compound, symmetry, system, functional, remark, result
melanothallite (Cu2OCl2), -, "substitutional S on the O site (S_{O}), substitution level 1/6", r²SCAN, -, unit-cell parameter a 7.590 angstrom; lattice constant b 9.818 angstrom; length of lattice vector c 10.06 angstrom; average distance from the dopant site to its 4 nearest neighbors 2.202 angstrom; per-atom volume change ΔV/V_0 5.446 %
monoclinic ordered Zr0.5Ti0.5Te2, No. 10, "substitutional Ag on the Zr site (Ag_{Zr}), substitution level 1/4", rVV10, -, unit-cell parameter a 6.590 angstrom; lattice constant b 3.903 angstrom; length of lattice vector c 6.893 angstrom; average distance from the dopant site to its 6 nearest neighbors 2.952 angstrom; per-atom volume change ΔV/V_0 -0.531 %
Ca2RhAl3, P63/mmc, "(10-10) surface, 4.8 Å film", HSE, -, workfunction 2.94 eV
delafossite ScCuO2, No. 166, "substitutional Si on the O site (Si_{O}), substitution level 1/14", GGA-PBEsol, -, energy of substitution 6.85 eV
monoclinic Sr3AlGaAs4, No. 5, -, GGA-PBEsol, -, m_e* 0.35 m_e
hexagonal BaNiO3(11-20) surface, No. 186, t_film = 5.6 Å, r²SCAN, doubtful, surface energy per unit area 0.97 J m-2
corundum-type Ti2O3, R-3c, "In substituting for Ti, 1 in 16", HSE, "doubtful: a missing or small moment may come from starting with too little spin, or none", energy of substitution 5.03 eV
Li2MgCdBi2, P-4m2, "neutral Li interstitial, 24-atom cell, from the pure elements", LDA, doubtful: it includes the strain energy of another functional's geometry, energy of formation -0.27 eV
triclinic ordered In0.5Al0.5As0.625P0.125Sb0.25, No. 1, -, GGA-PBEsol, -, isotropic shear modulus μ (Hill approximation) 30.48 GPa; Hill Young's modulus E_H 78.18 GPa; largest normal-mode wavenumber at the simulation cell's Brillouin-zone center 401.8 cm-1; ΔE_mix vs. Cm In2Al2P3Sb and Cm In2Al2As3Sb 1.219 meV atom⁻¹; Voigt-Reuss-Hill Poisson ratio ν_VRH 0.282; Vickers hardness H_V from an empirical formula 4.603 GPa
monoclinic LaRuSi2(010) surface, No. 11, t_film = 8.2 Å, r²SCAN, -, average nearest-neighbor distance ⟨d_NN⟩ 2.550 angstrom; distance between the top and bottom atomic planes of the slab 6.263 angstrom; separation of the closest pair of atoms 2.326 angstrom
tetragonal ordered W2.5Mo0.5Al, No. 115, "neutral Al vacancy (V_{Al}), 32-atom cell, chemical potentials of the pure elements", GGA-PBEsol, -, energy of formation 3.76 eV
Sc3RhNi2Si2Ge, Pm, -, LAK, doubtful: it includes the strain energy of another functional's geometry, ΔE_mix vs. Amm2 Sc3RhNi2Ge3 and Amm2 Sc3RhNi2Si3 -7.138 meV atom⁻¹